DFT results

Calculations on ordered Hf0.5Zr0.5Si0.5Ge0.5O4 in I-4m2 with PBE (remark: doubtful: it includes the strain energy of another functional's geometry) yield an enthalpy of mixing ΔH_mix from the I-4m2 end members HfZrSi2O8 and HfZrGe2O8 of 6.164 meV per atom.